Computed values

According to r2SCAN, a (101) slab of Sc-Ir-Ag compound Sc5Ir4Ag (space group P4/mmm) (outermost layer ScIr, subsurface ScIr and ScAg) has a work function Φ of 3.71 eV.
At the r2SCAN level, a (111) slab of Pd-Be compound PdBe5 (space group F-43m) (outermost layer Be, subsurface Be and Pd) shows a work function Φ of 5.29 eV.
At the r2SCAN level, a (110) slab of niobium phosphide Nb3P (space group P4_2/n) (outermost layer Nb, subsurface Nb and Nb) shows a work function Φ of 3.40 eV.
According to r2SCAN, C1 Sb2 Sc4(101) (space group I4/mmm) (outermost layer a half-occupied layer of Sb, subsurface Sc) has a work function Φ of 3.57 eV.
According to r2SCAN, B2 YbZn(111) (outermost layer a half-occupied layer of Zn, subsurface Yb) has a work function Φ of 2.96 eV.
At the r2SCAN level, the (010) surface of Zr3SiC (space group Cmcm) (ending in half a plane of Si over 2 Zr) shows a work function Φ of 4.51 eV.
At the r2SCAN level, a (10-11) slab of Sr-Zn compound SrZn5 (space group P6/mmm) (outermost layer a half-occupied layer of Zn, subsurface Zn and SrZn2) shows a work function Φ of 3.83 eV.
At the r2SCAN level, a (01-12) slab of Ca-Sc-Al compound Ca3ScAl8 (space group R3m) (outermost layer 6 Al, subsurface CaSc) shows a work function Φ of 4.35 eV.
At the r2SCAN level, a (100) slab of Ho-Pd-Ga compound HoPdGa (space group Pnma) (outermost layer Ga, subsurface Pd) shows a work function Φ of 4.38 eV.
At the r2SCAN level, the (100) surface of IrIn3 (space group P42/mnm) (ending in half a plane of In over IrIn2) shows a work function Φ of 4.15 eV.
According to r2SCAN, a (001) slab of Nb-Pt compound Nb2Pt3 (space group Immm) (outermost layer Pt, subsurface Nb) has a work function Φ of 5.22 eV.
According to r2SCAN, a (001) slab of La-Pt-Ga compound LaPt3Ga4 (space group P4/mmm) (outermost layer a half-occupied layer of La, subsurface Pt) has a work function Φ of 2.25 eV.
At the r2SCAN level, a (111) slab of manganese cobalt boride Mn3Co20B6 (space group Fm-3m) (outermost layer Mn, subsurface 3 B) shows a work function Φ of 5.02 eV.
According to r2SCAN, the (111) surface of ErAl2 (space group Fd-3m) (ending in half a plane of Er over Al) has a work function Φ of 3.63 eV.
At the r2SCAN level, a (10-1) slab of chromium cobalt phosphide CrCo3P4 (space group Pm) (outermost layer P, subsurface CrCoP) shows a work function Φ of 4.98 eV.
At the r2SCAN level, a (132) slab of Sr-Rh compound Sr13Rh2 (space group P-1) (outermost layer Sr (out of Sr9Rh2), subsurface 2 Sr, Sr8Rh2 (out of Sr9Rh2) and 2 Sr) shows a work function Φ of 2.47 eV.
At the r2SCAN level, Fe1 P1 S1(010) (space group P2_1/c) (outermost layer PS, subsurface 2 Fe) shows a work function Φ of 4.80 eV.
At the r2SCAN level, a (111) slab of Ca-Au-Ga compound CaAu3Ga (space group Pa-3) (outermost layer 3 Au, subsurface 3 Ga) shows a work function Φ of 4.20 eV.
According to r2SCAN+rVV10, a (110) slab of copper mercury gallium selenide CuHg2GaSe4 (space group I-4) (outermost layer Se, subsurface HgGa) has a work function Φ of 4.20 eV.
At the r2SCAN level, the (0001) surface of DyCuSi (space group P63/mmc) (ending in Dy over CuSi) shows a work function Φ of 3.36 eV.
According to r2SCAN, a (10-11) slab of calcium iridium oxide Ca2Ir3O8 (space group R-3m) (outermost layer O, subsurface O and 2 Ir) has a work function Φ of 5.29 eV.
According to r2SCAN, δ-Pd2Al3(01-11) (outermost layer Al, subsurface Pd) has a work function Φ of 4.42 eV.
According to r2SCAN, B1 La1 N1 Ru1(110) (space group P4/nmm) (outermost layer LaBN, subsurface Ru) has a work function Φ of 2.01 eV.
According to r2SCAN, a (110) slab of Sc-Ti-Fe compound ScTiFe4 (space group F-43m) (outermost layer ScTiFe2, subsurface 2 Fe) has a work function Φ of 3.64 eV.
According to r2SCAN, the (001) surface of Ba3Pt4In4 (space group Immm) (ending in half a plane of BaPt2 over Ba) has a work function Φ of 2.93 eV.
At the r2SCAN level, a (100) slab of Hf-Ga compound Hf2Ga (space group I4/mcm) (outermost layer Hf, subsurface Ga) shows a work function Φ of 3.10 eV.
According to r2SCAN, the (100) surface of Rh2P (space group Fm-3m) (ending in 2 Rh over P) has a work function Φ of 4.66 eV.
At the r2SCAN level, a (001) slab of dysprosium platinum germanide DyPt2Ge2 (space group P4/nmm) (outermost layer Dy, subsurface Pt) shows a work function Φ of 3.07 eV.
At the r2SCAN level, a (10-10) slab of Hf-Co-Ga compound HfCoGa (space group P-62m) (outermost layer a half-occupied layer of Ga, subsurface Co) shows a work function Φ of 4.33 eV.
According to r2SCAN+rVV10, a (110) slab of Nd-Au-Bi compound Nd3Au3Bi4 (space group I-43d) (outermost layer NdAu, subsurface Bi) has a work function Φ of 4.00 eV.
According to r2SCAN, cubic ReO3(111) (space group Pm-3m) (outermost layer a half-occupied layer of O, subsurface Re) has a work function Φ of 6.07 eV. In experiments on ReO3 (Pm-3m), the work function is 6.75 eV (polycrystalline thin film).
According to r2SCAN, a (111) slab of La-Ti-Al compound LaTi2Al20 (space group Fd-3m) (outermost layer La, subsurface 3 Al) has a work function Φ of 3.66 eV.